CaTiO3 perovskite with 2 Ta on Ti sites and 1 calcium vacancy per 8 f.u. (lowest-energy config. found, stress = 0, SG P1, pseudocubic a ≤ b ≤ c) was studied in r2SCAN+rVV10 (remark: not checked against measurements; the cell is polar, so this may be a frozen ferroelectric's response; includes local shifts around the defects), where its ionic polarization from formal charges equals 13.7 μC/cm². Within r2SCAN, a Ga atom (neighbours O at 1.84, 1.86, 1.94 and 2.13 Å; nearest metal Zn at 2.52 Å; 2.67 Å from the defect) at an O vacancy holding one H (charge 0; as H on metal; the missing O was bonded to 3 Ga; nearest metals Ga at 1.5 Å, Ga at 2.0 Å, Ga at 2.7 Å, Zn at 2.8 Å and Zn at 3.4 Å) in Ga-Zn-O in the amorphous phase (Ga:Zn at. ratio 2:1) (remark: a learned potential made the glass; this form is never the stable one in HSE06) is found to have a net s spin on the atom (in its PAW sphere) of 0.054 electrons, a net p spin on the atom (in its PAW sphere) of 0.058 electrons and a net d spin on the atom (in its PAW sphere) of 0.016 electrons. Within HSE06-D3(BJ)//r2SCAN+rVV10, the etch step (*Si)3SiH + H2O(g) + H2O(g) → (*Si)3Si(OH) + H2(g) + H2O(g) (H2O replacing H, with a second H2O as the proton's relay) on H-terminated Si(111) with one H per top-layer Si atom (surface area of 1.15 nm² per cell) (remark: r2SCAN+rVV10 missed its lab check on barriers) is found to have an activation barrier (from the adsorbed state) of 1.26 eV, a transition-state energy (relative to the separated reactants) of 0.80 eV, a reverse barrier (from the adsorbed products) of 1.61 eV and an overall barrier (largest rise from any state to a later one, desorption included) of 1.26 eV. Within r2SCAN-D4//ωB97X-D3(BJ), the gas-phase reaction e + ZrCl2Br2 → ZrClBr2 + Cl⁺ + 2e (remark: not checked against measurements) is found to have a thermochemical threshold energy at 0 K of 17.96 eV.